{"formula": "Sn2Zn2Sr(1 0 0)", "sg": "No. 11", "case": "outermost layer Zn, subsurface SrZnSn", "xc": "r2SCAN meta-GGA", "work function [eV]": 3.70}